DFT results

According to r²SCAN, a (210)-oriented surface of double perovskite CaBa2TeO6 has a surface energy σ of 1.27 J/m^2.

At the r²SCAN level, a (110)-oriented surface of Heusler GaNi2Sc (treated as non-magnetic) shows a surface energy σ of 1.49 J/m^2.

At the r²SCAN level, a (301)-oriented surface of Ag2RbAsS4 (I-42m, no. 121) shows a surface energy σ of 0.24 J/m^2.

At the r²SCAN level, a (110)-oriented surface of GaBe2CuTe4 (I-4, no. 82) (remark: may be polar) shows a surface energy σ of 0.46 J/m^2.

At the GGA-PBEsol level, a (103)-oriented surface of Cu2YSi2 (I4/mmm, no. 139) shows a surface energy σ of 1.52 J/m^2.

According to r²SCAN, a (110)-oriented surface of Pd5Nb4 (I4/mmm, no. 139) has a surface energy σ of 1.88 J/m^2.

At the r²SCAN level, a (221)-oriented surface of Sn5Ca3 (Cmcm, no. 63) shows a surface energy σ of 0.54 J/m^2.

At the GGA-PBEsol level, the (102) surface of Li2SrAg2 (P4/mmm) shows a surface energy σ of 0.64 J/m^2.

At the r²SCAN level, the (102) surface of CdZnTe2 (I-42d) shows a surface energy σ of 0.29 J/m^2.

At the r2SCAN+rVV10 level, a (107)-oriented surface of Bi2Pb2Ba (I4/mmm, no. 139) shows a surface energy σ of 0.47 J/m^2.

At the r²SCAN level, the (102) surface of HfZrO4 (P-4m2) shows a surface energy σ of 1.31 J/m^2.

At the r²SCAN level, a (010)-oriented surface of LaBa2O3 (Immm, no. 71) shows a surface energy σ of 0.43 J/m^2.